First-principles data

Q: What does DFT (r2SCAN) give for the (10-10) surface of IrF3 (R-3c) (5.7 Å film)?
A: The ionisation energy is 6.4 eV.

Task: estimate the hybrid DFT (HSE06) result for the (101) facet of AgBiF4 (P4/mmm) (9.8 Å film).
Answer: ionisation energy 7.7 eV